{"formula": "MgZnSe2", "sg": "No. 115", "case": "substitutional Hf on the Zn site (HfZn), chemically ordered alloy", "xc": "DD-RSH-CAM", "shortest Hf–Se bond length, q = +2 [Å]": 2.52, "magnitude of the Hf displacement from its lattice site for defect charge +2 [Å]": 0.00, "shortest Hf–Se bond length, q = +1 [Å]": 2.58, "magnitude of the Hf displacement from its lattice site for defect charge +1 [Å]": 0.01, "shortest Hf–Se bond length, q = 0 [Å]": 2.54, "magnitude of the Hf displacement from its lattice site for defect charge 0 [Å]": 0.44}
{"formula": "Ga-Zn-O in the amorphous phase (Ga:Zn at. ratio 1:2)", "case": "O atom (bonded to 1 Ga and 2 Zn; 3.63 Å from the defect) at an O vacancy (charge 0; the missing O was bonded to 1 Ga and 2 Zn; nearest metals Zn at 1.3 Å, Ga at 1.6 Å, Zn at 2.2 Å, Zn at 3.4 Å and Ga at 3.4 Å)", "xc": "r²SCAN", "remark": "not checked against measurements; a learned potential made the glass; with the core hole its sign may differ", "initial-state O 1s core-level binding energy shift relative to the O average in the defect-free film [eV]": -0.81, "defect-induced initial-state shift in the O 1s binding energy of the same atom [eV]": -0.32}